W2Sn2Te5S3 (P1) / HSE06 hybrid DFT / calculated band gap 0.00 eV
VMoO₅ (P4/n), O-site F (1-fold site), 10% F-doped / rVV10 / D(E) averaged from about 0.4 eV below to about 0.4 eV above EF 0.277 states/eV per atom / spin polarisation near the Fermi level 83.26 % / total spin magnetic moment of the cell 2.998 Bohr magnetons / maximum site-projected spin moment 1.483 Bohr magnetons
NiIn₆ (P4/mmm), In-site Pb (site 3 of 3), 1-in-24 replacement / HISS / D(E) averaged from about 0.4 eV below to about 0.4 eV above EF 0.389 states/eV per atom
Ta₇Se₁₂ (C2/m), ultrathin sheet, 1L / HSE06+D3(BJ) / calculated band gap 0.00 eV
TaNiAl₂ (P4/mmm), (110) facet, 8.0 Å thick film / HSE06 hybrid DFT (remark: doubtful: it includes the strain energy of another functional's geometry) / γ_surf 2.05 J m-2
Cr₂Mn, (0001)-oriented film, parent-cubic {111} orientation, thickness of about 12 Å, with replacement of the outermost chromium by molybdenum / DFT (PBEsol) / D(E) averaged from about 0.2 eV below to about 0.2 eV above EF 1.199 states/eV per atom / spin polarisation near the Fermi level 21.51 % / maximum site-projected spin moment 0.888 Bohr magnetons
Ca₃Pd₂As₄ (C2/m), (110) facet, 8.1 Å thick film / rMS-RPBEl / work function Φ 3.42 eV
Fe₄Pt (I4/m), (110) facet, 9.2 Å thick film / MACE-MPA-0 (machine-learned potential) / γ_surf 2.45 J m-2